First-principles data

We ran r²SCAN on the Σ13 (431)[-111] symmetric tilt grain boundary in L12 Al3Sc and found that its radius of the largest interstitial hole, to the nearest nucleus is 2.39 angstrom.
When a Zr_i center in c-Si (charge +2, spin 1, about C3v symmetry, nucleus: Si with 4 Si at 2.35 to 2.36 Å, 5.97 Å from the atom with the most spin, mean of 3 alike) is calculated with HSE06, the net spin within the atom's Voronoi cell is 0.005 electrons, the Ns↑ − Ns↓ in the atom's PAW sphere is 0.001 electrons and the p-projected spin magnetization within the atom's PAW sphere is 0.002 electrons.
When the reaction WF5* → WF4* + F* (further dissociation; following WF6 → WF5* + F*; the grafted W is bonded to three Ru of the surface) on Ru(0001) clean surface (slab model with a 1.01 nm² lateral cell) is calculated with r2SCAN+rVV10 (remark: not checked against measurements), the reaction energy ΔE is -0.17 eV.
We ran rev-vdW-DF2 on TiBr4 on an initially clean (111) surface of CoSi2, topmost layers Si-Co-Si (coverage 0.91 per nm², reacted: split into TiBr3 (on Co and Si) and Br (on Co and Si), 1 Br-Ti bond opened) (remark: not checked against measurements; other products may be lower) and found that its adsorption energy of the reacted state relative to the gas-phase molecule (negative if exothermic) is -1.44 eV.
When gaseous ScCl3(PH3) (name: trichloro(phosphine)scandium) is calculated with r2SCAN-D4//ωB97X-D3(BJ) (remark: not checked against measurements), the ionization energy without geometry relaxation is 10.27 eV, the adiabatic IE is 9.66 eV, the vertical first electron affinity is 0.50 eV, the adiabatic electron affinity (EA_a) is 1.14 eV and the first VDE of the corresponding monoanion is 1.62 eV.
When an ordered monolayer of the carboxylic acid C13H10O2 (R-COOH → RCOO* + H*, R = biphenyl-4-yl, H* on a surface anion) on pristine α-Al2O3(0001) (areal density 5.11 nm⁻², 2-molecule supercell) is calculated with rev-vdW-DF2 (remark: this kind of calculation missed its lab check; such tilts were far too large), the mean chain tilt from the substrate normal is 8 degrees.
When AlMe2Cl adsorbed on aminated monoclinic HfO2(001), with 3.8 bridging NH2 and 3.8 bridging OH per nm² (associative (non-dissociative) adsorption at 0.95 nm⁻²) is calculated with ωB97M-V//r2SCAN+rVV10 (remark: not checked against measurements; the surface is metastable, as it has a lower form), the energy of adsorption from one-half of an isolated [(CH3)2AlCl]2 molecule is -1.49 eV.
We ran HSE06 on bcc Tl (geometry optimized at the r²SCAN level) (remark: the lattice has imaginary phonons at 295 K in one or more functionals) and found that its Fermi velocity averaged over the Fermi surface is 15.2 ×10⁵ m/s.
When Sb on Si's site in alpha-quartz SiO2 (space group P3221) (charge -1, atom: Sb with 4 O at 1.98 to 2.09 Å, part of the defect) is calculated with r²SCAN, the ground-state Bader charge of Sb is 2.03 e.
When a Ga atom (neighbours O at 1.85, 1.87, 1.92 and 1.97 Å; nearest metal Ga at 2.92 Å; 2.21 Å from the defect) at an O vacancy (charge +1; the missing O was bonded to 3 Ga; nearest metals Ga at 1.6 Å, Ga at 1.9 Å, Ga at 2.2 Å, Zn at 3.4 Å and Ga at 3.5 Å) in gallium zinc oxide (amorphous, 2 Ga per 1 Zn) is calculated with r²SCAN (remark: a learned potential made the glass; this form is never the stable one in HSE06), the Ns↑ − Ns↓ in the atom's PAW sphere is 0.001 electrons, the p-projected spin density integrated over the atomic PAW sphere is 0.007 electrons and the local d spin magnetization in the PAW sphere is 0.005 electrons.
We ran PBE0-D3(BJ)//ωB97X-D3(BJ) on the appearance of F⁺ from gaseous IrF(CO)2 under electron impact (co-products: Ir(CO)2 + 2 e⁻) (remark: not checked against measurements) and found that its minimum energy thermochemically required for the reaction at 0 K is 22.11 eV.
When gaseous SiCl3(OMe)⁻ (doublet, anion of: trichloro(methoxy)silane) is calculated with ωB97X-D3(BJ), the max. bond angle Cl-Si-O is 104 degrees.
We ran r2SCAN + harmonic transition-state theory on regular Hf-O bond near the a-HfO2/a-In2O3 interface (2.0 Å into the amorphous HfO2 from interface 1, total charge 0, reaction: Hf-O + H2 → Hf-H + H-O) (remark: one path at one site in one model; an end point may not be fully relaxed; only H's modes are counted, with one too many at the saddle; no tunnelling; not checked against measurements) and found that its deuterium kinetic isotope effect (kH/kD) on the forward rate constant at 125 °C is 0.9 and its deuterium kinetic isotope effect (kH/kD) on the forward rate constant at 400 °C is 1.1.
We ran optB88-vdW//rev-vdW-DF2 on CHCCH(ads) → CHCC(ads) + H(ads) on ε-TaN(10-11) (N termination) (remark: not checked against measurements) and found that its reaction energy for separately adsorbed reactants and products is -0.32 eV.
We ran r2SCAN+rVV10 on TiO2 (anatase, 8 f.u.) with Mg on 1 of the Ti sites and F on 2 of the O sites (energetically most favorable arrangement found, no external stress, Cm space group, axes of the anatase parent cell with a ≤ b) (remark: not checked against measurements) and found that its cell length a is 3.769 angstrom, its cell length b is 3.841 angstrom, its cell parameter along the c axis is 9.507 angstrom and its V/f.u. is 34.40 Å³.
When CH3CH2CH2CH(a) → CH3CH2CH2C(a) + H(a) on CoSi(100)-Co/Si is calculated with rev-vdW-DF2 (remark: this method missed its lab check), the ETS − EIS, with the adsorbed reactant as initial state is 0.67 eV.
We ran HSE06+rVV10 on r2SCAN+rVV10 geometries on one Ni atom on free-standing pristine monolayer 1H-MoSe2 (where it lands, in a periodic sheet of 81 atoms) and found that its highest occupied molecular orbital (HOMO) energy with respect to the vacuum on the atom's side of the sheet is -5.70 eV and its bottom empty electronic level, measured from the vacuum level on the side where the atom sits is -3.78 eV.
When the reaction O-H* + HfCl4 → O-HfCl3* + HCl at a full inhibitor layer of butylphosphonic acid (bound by BuPO3H2 + OH* → PC4H10O3* + H2O; 4.5 per nm²), less one molecule per cell, on m-ZrO2(-111) hydroxylated with 4.5 bridging OH nm⁻² (1.33 nm² of surface per supercell) is calculated with optB88-vdW//r2SCAN+rVV10 (remark: not checked against measurements; from a constrained structure, not a true saddle; the reference layer relaxed to a lower form; the true top may be higher), the transition-state energy referenced to the reactants at infinite separation is 0.19 eV, the barrier height measured from the adsorbed state is 0.90 eV and the ΔETS, inhibited minus uninhibited surface, each at its best site is 2.30 eV.
When TaF5/Al(C2H5)3 thermal ALD of Al3Ta (TaF5 dosed first) on Al-terminated Al3Ta(110) (doses: 10 Pa for 2 s then 100 Pa for 10 s, with 5 s purges) is calculated with a mean-field microkinetic model on RPBE//rev-vdW-DF2 (worse than guessing on published processes) (remark: this model missed its lab check; self-limited growth, off the film's composition), the net growth per cycle (GPC) of Al at 200 °C is 0.14 atoms/nm² and the net growth per cycle (GPC) of Ta at 200 °C is 0.68 atoms/nm².
We ran PBEsol ΔSCF on r2SCAN+rVV10 geometries on an I atom (bonded to 2 Ni of the surface) of reacted SiH2I2 (split into SiH2 (on Ni and Si), I (on Ni) and I (on Si)) on bare, unpassivated NiSi(010) (space group No. 62, Pnma setting, b shortest) (coverage = 0.89/nm2) (remark: its lab check passed, but had no case like this; the thin slab distorts; the surface is metastable, as it has a lower form; other products may be lower) and found that its I 3d5/2 core-electron binding energy (CEBE) from EF on a scale anchored to one measured line is 619.35 eV.
When the first transition state in the aqueous oxidation of the Si-Sn bond of Si(OH)3-SnH3 (a cluster model of SiGeSn) by HO2⁻ (3 further explicit waters, etchant at 1 mol/L, multistep oxidation; at this point: Si-O forms) is calculated with ωB97M-V/SMD//B3LYP-D4, the Wiberg bond order between the central Si and the leaving Sn is 0.84, the IAO charge on the central Si atom is 1.50 e, the IAO charge on the leaving Sn is 0.35 e and the WBI of the forming Si–O bond is 0.26.
When a free-standing (001) film of 6 cation layers cut from monoclinic (P21/c) Hf0.5Zr0.5O2 (Hf and Zr in alternate planes, with 1 × (O replaced by 2 F) on each face per 27 Å² cell) is calculated with HSE06 on r2SCAN+rVV10 geometries (remark: not checked against measurements; the k-mesh can miss a band edge), the ionization potential (IP) at the face with the higher vacuum level is 8.31 eV, the ionisation potential referenced to the lower of the two faces' vacuum levels is 8.23 eV, the higher-vacuum-level-side electron affinity is 2.99 eV, the electron affinity χ at the face with the lower vacuum level is 2.92 eV and the computed Eg (counting any surface states) is 5.31 eV.
When gaseous TeBr2⁺ (doublet, cation of: tellurium dibromide) is calculated with ωB97X-D3(BJ), the distance from central Te to ligand Br is 2.380 angstrom and the θ(Br–Te–Br) is 101 degrees.
We ran ωB97M-V/C-PCM//B3LYP-D4 on the aqueous cleavage of the Si-O bond of Si(OSiH3)2(NH2)-OSiH3 (a cluster model of silicon oxynitride) by HF with H3O⁺ (3 further explicit waters, etchant at 1 mol/L, its parts already together, associative path) (remark: this method missed its lab check; the change with temperature is unreliable; probably overstates the barrier, as another protonated group would leave first) and found that its common logarithm of the transition-state theory (TST) rate per bond per second with 1 molar pre-associated etchant at 80 °C is 7.7.
When pseudomorphic Mo/MgO(100) with a clean substrate surface is calculated with r2SCAN+rVV10 (remark: this method missed its lab check on wetting), the film growth energy per atom for ML 1 with unstrained bulk metal as the reference (negative sign = wetting) is 3.11 eV, the energy change per atom on transferring metal from its unstrained bulk to monolayer 2 is -0.16 eV, the energy change per atom on transferring metal from its unstrained bulk to monolayer 3 is 0.43 eV, the excess surface energy of the monolayer-covered substrate over the bare substrate, bulk-metal reference is 5.67 J/m2 and the Eb(1 ML) = (E_slab + N E_atom − EML/slab)/N is 2.88 eV.
We ran RPBE//rev-vdW-DF2 on the reaction Al(N(CH3)2)F2* → Al(N(CH3)2)F* + F* on Al-terminated γ-TiAl(110) and found that its ETS − EIS, with the adsorbed reactant as initial state is 0.63 eV and its apparent activation energy relative to the gas-phase reactant is -0.98 eV.
We ran HISS on a Si dangling bond (backed by two O and one Si) with added F near the interface of SiO2 on Si(111) (depth in a-SiO2 = 1.4 Å, relative to interface 1) (remark: one site in one model; shallow levels aren't counted; a lower structure may be missing) and found that its stable charge state throughout the Si band gap is 0.00 e.
We ran PBEsol ΔSCF on r2SCAN+rVV10 geometries on an O atom (in ClMoO2; bonded to Mo, and to Ti of the surface) of reacted MoO2Cl2 (split into ClMoO2 (on Si and Ti) and Cl (on Ti)) on clean C54 TiSi2(001) surface (coverage = 0.64/nm2) (remark: not checked against measurements; the thin slab distorts; the surface is metastable, as it has a lower form; other products may be lower) and found that its O 1s CLS vs. Mo-bonded O in gas-phase MoO2Cl2 (WF of the adsorbate-free surface added) is -4.38 eV.
When CaF2 (space group No. 225) (C1 fluorite lattice, fully relaxed shear along [110] on the (001) plane) is calculated with r²SCAN, the length of the most stretched Ca–F bond at 17.5% shear strain is 2.542 angstrom.
When O2 adsorbed on Si-terminated Mo3Si(110) is calculated with detailed balance with unit sticking on optB88-vdW//rev-vdW-DF2 (remark: the same calculation in rev-vdW-DF2 missed its lab check on binding energies), the log10(kd/s⁻¹) for desorption at 200 °C is -10.6, the log10(kd/s⁻¹) for desorption at 300 °C is -5.9 and the log10(kd/s⁻¹) for desorption at 400 °C is -2.6.
We ran DD-PBE0 on oxygen vacancy (V_O) in low-density amorphous InGaZnO4 (ρ = 5.53 g/cm³) (168-atom supercell, sample 8) (remark: a learned potential made the glass; not checked against measurements) and found that its minimax barrier for long-range diffusion starting at the lowest-energy site, charge state +2 is 1.25 eV.
We ran PBEsol on polar orthorhombic (Pca21) Hf0.5Zr0.5O2 with Er on 6.25% of the cation sites and compensating vacancies on 1.56% of the O sites (zero stress, single Hf15Zr15Er2O63 SQS, single domain, axis 1 ∥ long axis, axis 3 ∥ P (fluorite reference)) (remark: not checked against measurements) and found that its elastic constant C11 is 362 GPa, its elastic constant C22 is 372 GPa, its elastic constant C33 is 368 GPa, its elastic constant C23 is 126 GPa, its elastic constant C13 is 116 GPa and its elastic constant C12 is 147 GPa.